Computed values

Task: estimate the PBE+D3(BJ) result for ordered In0.75Ga0.25Te0.5Se0.5 in P3m1, #156 (under biaxial strain of -0.5% in the (0001) plane).
Answer: strain perpendicular to the (0001) plane 0.301 %

Q: What does PET-MAD-S 1.6 (machine-learned potential) give for Ta2S5 in Pbam, #55?
A: The incompressibility is 19 GPa.

Q: What does PBE+D3 give for Bi2TeI in R-3m (-3.6% biaxial strain in the (0001) plane, other dimensions held)?
A: The elastic strain energy is 22.55 meV/atom and the average in-plane stress (tensile positive) is -2.817 GPa.

Q: What does PBE give for Ni2B in I4/mcm, #140 (under biaxial strain of -2% in the (100) plane)?
A: The lattice parameter c is 4.180 Å, the mass density is 8.229 g/cc, the mean NN distance is 2.104 Å, the distance from nickel to the closest atom in its first coordination shell is 2.111 Å and the largest Ni–ligand distance in the first coordination shell is 2.702 Å.
In the lab, unstrained Ni2B (CuAl2 type (C16), I4/mcm) shows a = 4.99, c = 4.245 Å (X-ray diffraction). In the lab, unstrained Ni2B (CuAl2 type, I4/mcm) shows a density of 7.9 g/cm³.